Formula, Symmetry, Case, Method, Specific surface energy [J m-2]
Tl₂Se₃ (dithallium triselenide), R3̄m, (101̄7) face, r2SCAN+rVV10, 0.31